At the HSE06 hybrid DFT level, an O interstitial (O_i) in monoclinic BaO3Te [P2_1/m, #11] shows a (+1/0) thermodynamic transition level above the valence band edge of 1.04 eV, a (+1/0) thermodynamic transition level below the conduction band edge of 2.86 eV, a (0/−1) thermodynamic transition level above the valence band edge of 1.72 eV, a (0/−1) thermodynamic transition level below the conduction band edge of 2.17 eV, a (−1/−2) thermodynamic transition level above the valence band edge of 2.34 eV and a (−1/−2) thermodynamic transition level below the conduction band edge of 1.56 eV. At the PBE0 level, a vacant Zr site complexed with a vacant O site (Va_Zr–Va_O) in monoclinic O2Zr [P2_1/c, #14] (remark: the host may rearrange around v_O–v_Zr(0)) shows a (0/−2) thermodynamic transition level above the valence band edge of 2.04 eV. At the DD-RSH-CAM level, a vacant Ag site (Va_Ag) in tetragonal Ag2AlBS4 [I-4, #82] (crystallographic site 2c, frac. coords. [0, 0.5, 0.25]) shows a (0/−1) thermodynamic transition level above the valence band edge of 0.18 eV and a (0/−1) thermodynamic transition level below the conduction band edge of 3.53 eV. According to HSE06 hybrid DFT, interstitial H (H_i) in monoclinic CaO6V2 [C2/m, #12] has a (+1/0) thermodynamic transition level above the valence band edge of 2.59 eV and a (+1/0) thermodynamic transition level below the conduction band edge of 1.92 eV. According to HSE06 hybrid DFT, a Pr atom occupying a Sr lattice site (Pr_Sr) in monoclinic CuScSe3Sr [P2_1/m, #11] (remark: 4f levels left out) has a (+1/0) thermodynamic transition level above the valence band edge of 1.27 eV and a (+1/0) thermodynamic transition level below the conduction band edge of 0.03 eV. At the r²SCAN with HSE06 band edges level, an O interstitial (O_i) in thortveitite-type O7P2Zn2 (remark: further charges may be stable) shows a (0/−1) thermodynamic transition level above the valence band edge of 2.28 eV, a (0/−1) thermodynamic transition level below the conduction band edge of 3.66 eV, a (−1/−2) thermodynamic transition level above the valence band edge of 2.30 eV and a (−1/−2) thermodynamic transition level below the conduction band edge of 3.64 eV. At the r²SCAN+rVV10 with HSE06 band edges level, Li on Zn's site in CsHoZnTe3 [Cmcm] (remark: 4f levels left out) shows a (0/−1) thermodynamic transition level above the valence band edge of 0.04 eV and a (0/−1) thermodynamic transition level below the conduction band edge of 2.03 eV. According to DD-RSH-CAM, F vacancy in ZnWO3F2 [Cmcm] (remark: further charges may be stable) has a (+1/0) thermodynamic transition level above the valence band edge of 5.80 eV, a (+1/0) thermodynamic transition level below the conduction band edge of 1.00 eV, a (0/−1) thermodynamic transition level above the valence band edge of 6.53 eV and a (0/−1) thermodynamic transition level below the conduction band edge of 0.27 eV. According to HSE06 hybrid DFT, a S-on-Zn antisite defect (S_Zn) in cubic SZn has a (−1/−2) thermodynamic transition level above the valence band edge of 2.37 eV and a (−1/−2) thermodynamic transition level below the conduction band edge of 1.00 eV. At the HSE06 hybrid DFT level, a La atom occupying a Sr lattice site (La_Sr) in antiferrodistortive O3SrTi (remark: further charges may be stable; By its imaginary polar vibration the perfect crystal would distort at 0 K, and these numbers are for the undistorted form) shows a (+1/0) thermodynamic transition level above the valence band edge of 3.39 eV and a (+1/0) thermodynamic transition level below the conduction band edge of 0.00 eV. According to r²SCAN with HSE06 band edges, a vacant Ba site (Va_Ba) in tetragonal BaLa2S5Zn [I4/mcm, #140] (remark: further charges may be stable) has a (0/−2) thermodynamic transition level above the valence band edge of 0.57 eV and a (0/−2) thermodynamic transition level below the conduction band edge of 1.77 eV. According to r²SCAN with HSE06 band edges, a Li atom occupying a Mg lattice site (Li_Mg) in chalcopyrite GeMgP2 (remark: further charges may be stable) has a (0/−1) thermodynamic transition level above the valence band edge of 0.12 eV and a (0/−1) thermodynamic transition level below the conduction band edge of 1.99 eV. At the r²SCAN with HSE06 band edges level, an Au interstitial (Au_i) in monoclinic Au2F8Zn [P2_1/c, #14] shows a (+2/+1) thermodynamic transition level above the valence band edge of 0.77 eV, a (+2/+1) thermodynamic transition level below the conduction band edge of 3.15 eV, a (+1/0) thermodynamic transition level above the valence band edge of 2.73 eV, a (+1/0) thermodynamic transition level below the conduction band edge of 1.19 eV, a (0/−1) thermodynamic transition level above the valence band edge of 3.20 eV and a (0/−1) thermodynamic transition level below the conduction band edge of 0.72 eV. At the r2SCAN meta-GGA level, an Y atom occupying a Hf lattice site complexed with a Si atom occupying a Hf lattice site (Y_Hf–Si_Hf) in orthorhombic HfO2 [Pca2_1, #29] shows a (0/−1) thermodynamic transition level above the valence band edge of 0.40 eV and a (−1/−3) thermodynamic transition level above the valence band edge of 4.44 eV. According to HSE06 hybrid DFT, a S-on-O antisite defect (S_O) in monoclinic Dy2OS2 [P2_1/c, #14] (remark: 4f levels left out) has a (+2/0) thermodynamic transition level above the valence band edge of 0.69 eV and a (+2/0) thermodynamic transition level below the conduction band edge of 2.85 eV. According to r2SCAN meta-GGA, a vacant O site complexed with a F atom occupying an O lattice site (Va_O–F_O) in MgO (remark: at or just beyond a band edge in HSE06) has a (+1/0) thermodynamic transition level above the valence band edge of 5.80 eV. According to r²SCAN+rVV10 with HSE06 band edges, interstitial H (H_i) in orthorhombic Se2TeY2 [Immm, #71] has a (+1/−1) thermodynamic transition level above the valence band edge of 1.40 eV and a (+1/−1) thermodynamic transition level below the conduction band edge of 0.74 eV. According to HSE06 hybrid DFT, a vacant Cu site (Va_Cu) in orthorhombic Cu2MoO4 [Fddd, #70] (remark: further charges may be stable) has a (0/−1) thermodynamic transition level above the valence band edge of 0.51 eV and a (0/−1) thermodynamic transition level below the conduction band edge of 2.03 eV. At the DD-RSH-CAM level, a Sn atom occupying a Bi lattice site (Sn_Bi) in monoclinic Bi2O2S3Sr2 [C2/m, #12] shows a (+1/−1) thermodynamic transition level above the valence band edge of 1.03 eV and a (+1/−1) thermodynamic transition level below the conduction band edge of 1.24 eV. At the r²SCAN with HSE06 band edges level, V on Zn's site in Zn4V2O9 [P21] (site 2a at 0.28 0.7 0.39) shows a (+3/+2) thermodynamic transition level above the valence band edge of 1.89 eV, a (+3/+2) thermodynamic transition level below the conduction band edge of 2.10 eV, a (+2/+1) thermodynamic transition level above the valence band edge of 2.30 eV, a (+2/+1) thermodynamic transition level below the conduction band edge of 1.69 eV, a (+1/0) thermodynamic transition level above the valence band edge of 3.08 eV and a (+1/0) thermodynamic transition level below the conduction band edge of 0.91 eV. At the r²SCAN+rVV10 with HSE06 band edges level, an I-on-Te antisite defect (I_Te) in monoclinic BiITe [P2_1/m, #11] shows a (+1/−1) thermodynamic transition level above the valence band edge of 1.47 eV and a (+1/−1) thermodynamic transition level below the conduction band edge of 0.25 eV. According to HSE06 hybrid DFT, a vacant Si site complexed with a F atom occupying a C lattice site (Va_Si–F_C) in 4H-CSi [P6_3mc, #186] has a (+2/+1) thermodynamic transition level above the valence band edge of 0.74 eV, a (+2/+1) thermodynamic transition level below the conduction band edge of 2.40 eV, a (+1/0) thermodynamic transition level above the valence band edge of 1.72 eV, a (+1/0) thermodynamic transition level below the conduction band edge of 1.42 eV, a (0/−1) thermodynamic transition level above the valence band edge of 2.04 eV and a (0/−1) thermodynamic transition level below the conduction band edge of 1.11 eV. At the r²SCAN with HSE06 band edges level, an Al atom occupying a Zn lattice site (Al_Zn) in monoclinic Ag2F8Zn3 [C2/m, #12] (2a (0, 0, 0)) shows a (+1/0) thermodynamic transition level above the valence band edge of 3.48 eV and a (+1/0) thermodynamic transition level below the conduction band edge of 0.12 eV. According to DD-RSH-CAM, O vacancy in Bi3TaO7 [P-1] (site 2i at 0.47 0.38 0.69) (remark: further charges may be stable) has a (+2/0) thermodynamic transition level above the valence band edge of 2.67 eV, a (+2/0) thermodynamic transition level below the conduction band edge of 1.64 eV, a (0/−2) thermodynamic transition level above the valence band edge of 3.21 eV and a (0/−2) thermodynamic transition level below the conduction band edge of 1.09 eV. According to DD-RSH-CAM, C on As's site in MgZnSn2As4 [I-4] has a (0/−1) thermodynamic transition level above the valence band edge of 0.02 eV and a (0/−1) thermodynamic transition level below the conduction band edge of 1.09 eV. At the DD-RSH-CAM level, a vacant Se site (Va_Se) in tetragonal Cd4MgSe5 [I-4, #82] (crystallographic site 2c, frac. coords. [0, 0.5, 0.25]) (remark: further charges may be stable) shows a (+2/0) thermodynamic transition level above the valence band edge of 1.69 eV and a (+2/0) thermodynamic transition level below the conduction band edge of 0.82 eV. According to r²SCAN+rVV10 with HSE06 band edges, V on Cu's site in CuAlTe2 [I-42d] has a (+2/+1) thermodynamic transition level above the valence band edge of 0.11 eV, a (+2/+1) thermodynamic transition level below the conduction band edge of 2.15 eV, a (+1/0) thermodynamic transition level above the valence band edge of 1.23 eV, a (+1/0) thermodynamic transition level below the conduction band edge of 1.03 eV, a (0/−1) thermodynamic transition level above the valence band edge of 1.97 eV and a (0/−1) thermodynamic transition level below the conduction band edge of 0.30 eV. According to r²SCAN+rVV10 with HSE06 band edges, Br vacancy in LaSbS2Br2 [P21/c] (site 4e at 0.42 0.12 0.37) (remark: further charges may be stable) has a (+1/0) thermodynamic transition level above the valence band edge of 2.21 eV, a (+1/0) thermodynamic transition level below the conduction band edge of 0.77 eV, a (0/−1) thermodynamic transition level above the valence band edge of 2.35 eV and a (0/−1) thermodynamic transition level below the conduction band edge of 0.64 eV. According to HSE06 hybrid DFT, a Cl atom occupying an O lattice site (Cl_O) in pre-perovskite O3PbTi [I4/m, #87] (Wyck. 8h, x/a = 0.26, y/b = 0.55, z/c = 0) has a (+1/0) thermodynamic transition level above the valence band edge of 2.78 eV and a (+1/0) thermodynamic transition level below the conduction band edge of 0.73 eV. At the r²SCAN with HSE06 band edges level, a vacant Mg site (Va_Mg) in orthorhombic MgN2Si [Pna2_1, #33] (remark: further charges may be stable) shows a (−1/−2) thermodynamic transition level above the valence band edge of 2.08 eV and a (−1/−2) thermodynamic transition level below the conduction band edge of 3.45 eV. At the PBE0 level, Sn on Al's site in wurtzite AlN [P63mc] shows a (+1/−1) thermodynamic transition level above the valence band edge of 4.91 eV. According to r²SCAN+rVV10 with HSE06 band edges, interstitial H (H_i) in hexagonal AgBaSb [P6_3/mmc, #194] has a (0/−1) thermodynamic transition level above the valence band edge of 0.01 eV and a (0/−1) thermodynamic transition level below the conduction band edge of 0.50 eV.